Crystal	Method	Remark	Result
decomposition of surface-bound CNH to surface-bound CN and hydrogen adatom on Mo(321)	harmonic transition-state theory on RPBE//rev-vdW-DF2	-	log10 of the forward rate constant in s⁻¹ (200 °C) 3.1; log10 of the forward rate constant in s⁻¹ (300 °C) 4.9; log10 of the forward rate constant in s⁻¹ (400 °C) 6.2; log10 of the backward rate constant in s⁻¹ (300 °C, per site at unit coverages) -3.0
surface reaction CH2C(ads) + O(ads) → CHC(ads) + OH(ads) on Ru(10-15)	harmonic transition-state theory on optB88-vdW//rev-vdW-DF2	the same calculation in rev-vdW-DF2 missed its lab check on barriers	log10 of the forward rate constant in s⁻¹ (200 °C, per site at unit coverages) -1.8; log10 of the forward rate constant in s⁻¹ (300 °C, per site at unit coverages) 0.8; log10 of the forward rate constant in s⁻¹ (400 °C, per site at unit coverages) 2.7; log10 of the backward rate constant in s⁻¹ (300 °C, per site at unit coverages) -0.3